formula, space group, theory, remark, formation enthalpy [eV per atom]
Au2InSn, P-6m2, MACE-MPA-0 (machine-learned potential), -, -0.20
ordered Hf0.25Zr0.25Ti0.5N, "P4/mmm, no. 123", GGA-PBEsol, -, -1.86
Al3 P1 Sb2, "I-4m2, no. 119", PW91, -, -0.31
HgZnSeTe, R3m, GGA-PBEsol, -, -0.29
Al6 Li1 Sc1, "Fm-3m, no. 225", GGA-PBEsol, -, -0.29
La1 Ni2 P2, "I4/mmm, no. 139", DFT-LDA, doubtful: it includes the strain energy of another functional's geometry, -1.04
C1 N2 Ti2 V1, "I4/mmm, no. 139", PET-OMat-S (machine-learned potential), -, -1.32
ordered AgAl0.5Ga0.5Te2, "I-4, no. 82", GGA-PBE, -, -0.33